Computed values

Q: What does r2SCAN+rVV10 give for non-crystalline Si0.7Y0.3O1.105N0.497 (remark: a learned potential made the glass; this method failed its lab check; its conductivities tend to be low)?
A: The Allen-Feldman thermal conductivity at 300 K is 0.831 W/(m K) and the thermal diffusivity at 300 K is 0.405 mm²/s.